Computed values

formula & symmetry & case & theory & calculated band gap [eV] \\
\hline
ordered Mg$_{0.75}$Zn$_{0.25}$O & P3m1, #156 & -1.5% equibiaxial strain in (11$\bar{2}$0) & GGA-PBE & 2.1 \\